{"compound": "ThCr2Si2-type Co2SrSi2", "space_group": "I4/mmm", "system": "r2SCAN structure", "method": "DFT (r2SCAN)", "(ρ₀λ)_a, constant mean free path [×10⁻¹⁶ Ω m²]": 21.2, "(ρ₀λ)_c, constant mean free path [×10⁻¹⁶ Ω m²]": 17.4, "ρλ (constant λ, from direction-averaged σ) [×10⁻¹⁶ Ω m²]": 19.8}
{"compound": "OsHfGe", "space_group": "P-62m", "system": "r2SCAN structure", "method": "DFT-PBEsol", "(ρ₀λ)_a, constant mean free path [×10⁻¹⁶ Ω m²]": 38.1, "(ρ₀λ)_c, constant mean free path [×10⁻¹⁶ Ω m²]": 7.33, "ρλ (constant λ, from direction-averaged σ) [×10⁻¹⁶ Ω m²]": 15.9}
{"compound": "Ni3Li5N3", "space_group": "P-62m", "method": "RPBE", "remark": "not checked against measurements", "(ρ₀λ)_a, constant mean free path [×10⁻¹⁶ Ω m²]": 219, "(ρ₀λ)_c, constant mean free path [×10⁻¹⁶ Ω m²]": 4.19, "(ρ₀λ)_avg, average over transport directions, constant mean free path [×10⁻¹⁶ Ω m²]": 12.1}
{"compound": "FeSi-type AlPt", "method": "r2SCAN with spin–orbit coupling", "remark": "not checked against measurements", "resistivity–mean free path product, constant-λ approximation [×10⁻¹⁶ Ω m²]": 39.2}
{"compound": "PbLi3", "space_group": "Fm-3m", "system": "r2SCAN structure", "method": "r2SCAN with spin–orbit coupling", "resistivity–mean free path product, constant-λ approximation [×10⁻¹⁶ Ω m²]": 15.9}
{"compound": "ZnPdY", "space_group": "P-62m", "system": "r2SCAN structure", "method": "DFT-PBEsol", "(ρ₀λ)_a, constant mean free path [×10⁻¹⁶ Ω m²]": 19.0, "(ρ₀λ)_c, constant mean free path [×10⁻¹⁶ Ω m²]": 9.24, "ρλ (constant λ, from direction-averaged σ) [×10⁻¹⁶ Ω m²]": 14.1}
{"compound": "Pd2PbBi", "space_group": "Cm", "system": "r2SCAN structure, axes c < a < b", "method": "DFT-PBEsol", "ρλ (constant λ, from direction-averaged σ) [×10⁻¹⁶ Ω m²]": 19.4}
{"compound": "Ni2TaTe2", "space_group": "Pnma", "system": "r2SCAN structure, axes b < a < c", "method": "LAK", "remark": "without dispersion, so weakly bound layers or chains may lie too far apart", "(ρ₀λ)_a, constant mean free path [×10⁻¹⁶ Ω m²]": 16.6, "b-axis ρ₀λ figure of merit in the constant-mean-free-path approximation [×10⁻¹⁶ Ω m²]": 15.3, "(ρ₀λ)_c, constant mean free path [×10⁻¹⁶ Ω m²]": 500, "ρλ (constant λ, from direction-averaged σ) [×10⁻¹⁶ Ω m²]": 23.5}
{"compound": "SrIrIn4", "space_group": "Pmma", "system": "r2SCAN structure, axes b < c < a", "method": "r2SCAN with spin–orbit coupling", "(ρ₀λ)_a, constant mean free path [×10⁻¹⁶ Ω m²]": 46.2, "b-axis ρ₀λ figure of merit in the constant-mean-free-path approximation [×10⁻¹⁶ Ω m²]": 21.4, "(ρ₀λ)_c, constant mean free path [×10⁻¹⁶ Ω m²]": 40.3, "ρλ (constant λ, from direction-averaged σ) [×10⁻¹⁶ Ω m²]": 32.2}
{"compound": "RuMo2B2", "space_group": "Pnnm", "system": "r2SCAN structure, axes c < a < b", "method": "hybrid DFT (HSE06)", "(ρ₀λ)_a, constant mean free path [×10⁻¹⁶ Ω m²]": 22.0, "b-axis ρ₀λ figure of merit in the constant-mean-free-path approximation [×10⁻¹⁶ Ω m²]": 11.9, "(ρ₀λ)_c, constant mean free path [×10⁻¹⁶ Ω m²]": 8.79, "ρλ (constant λ, from direction-averaged σ) [×10⁻¹⁶ Ω m²]": 12.3}
{"compound": "δ-gallium", "system": "r2SCAN structure", "method": "LAK", "(ρ₀λ)_a, constant mean free path [×10⁻¹⁶ Ω m²]": 12.5, "(ρ₀λ)_c, constant mean free path [×10⁻¹⁶ Ω m²]": 10.2, "ρλ (constant λ, from direction-averaged σ) [×10⁻¹⁶ Ω m²]": 11.6}
{"compound": "Pt2YSi", "space_group": "Pnma", "system": "r2SCAN structure, axes c < b < a", "method": "hybrid DFT (HSE06)", "(ρ₀λ)_a, constant mean free path [×10⁻¹⁶ Ω m²]": 38.0, "b-axis ρ₀λ figure of merit in the constant-mean-free-path approximation [×10⁻¹⁶ Ω m²]": 19.6, "(ρ₀λ)_c, constant mean free path [×10⁻¹⁶ Ω m²]": 25.4, "ρλ (constant λ, from direction-averaged σ) [×10⁻¹⁶ Ω m²]": 25.7}
{"compound": "β-dimolybdenum nitride", "method": "TASK", "remark": "not checked against measurements; the lattice has imaginary phonons at 295 K in one or more functionals", "(ρ₀λ)_a, constant mean free path [×10⁻¹⁶ Ω m²]": 7.94, "(ρ₀λ)_c, constant mean free path [×10⁻¹⁶ Ω m²]": 8.95, "(ρ₀λ)_avg, average over transport directions, constant mean free path [×10⁻¹⁶ Ω m²]": 8.25}
{"compound": "Pd3B", "space_group": "Pnma", "system": "r2SCAN structure, axes c < a < b", "method": "r2SCAN with spin–orbit coupling", "(ρ₀λ)_a, constant mean free path [×10⁻¹⁶ Ω m²]": 19.4, "b-axis ρ₀λ figure of merit in the constant-mean-free-path approximation [×10⁻¹⁶ Ω m²]": 11.8, "(ρ₀λ)_c, constant mean free path [×10⁻¹⁶ Ω m²]": 11.6, "ρλ (constant λ, from direction-averaged σ) [×10⁻¹⁶ Ω m²]": 13.5}
{"compound": "InCd3", "space_group": "Pm-3m", "method": "DFT (r2SCAN)", "remark": "not checked against measurements; the lattice has imaginary phonons at 295 K in one or more functionals", "resistivity–mean free path product, constant-λ approximation [×10⁻¹⁶ Ω m²]": 8.59}
{"compound": "Pd2CaP2", "space_group": "I4/mmm", "system": "r2SCAN structure", "method": "r2SCAN with spin–orbit coupling", "(ρ₀λ)_a, constant mean free path [×10⁻¹⁶ Ω m²]": 16.3, "(ρ₀λ)_c, constant mean free path [×10⁻¹⁶ Ω m²]": 9.69, "ρλ (constant λ, from direction-averaged σ) [×10⁻¹⁶ Ω m²]": 13.3}